Task: estimate the B1WC result for SnHgSe₂ [I4̄2d].
Answer: calculated E_gap 1.0 eV

Task: estimate the GGA-PBEsol result for Mg₆Pd₈BiAs [P2/m].
Answer: average DOS within approximately ±0.4 eV of the Fermi level 0.337 states/eV per atom